1. Cu (111), bare, (cyclopentadienyl)tris(dimethylamido)hafnium adsorbed on a full inhibitor layer of diethyl sulfide (bound by Et2S → C4H9S* + ½ H2; 2.7 per nm²), less one molecule per cell,, 1.48 nm² supercell: r²SCAN+rVV10 shortest carbon–copper distance, from the molecule to the surface 2.72 Å, height of the precursor Hf atom above the topmost heavy atom of the undisturbed layer 1.4 Å, Bader net charge of the adsorbate 0.00 e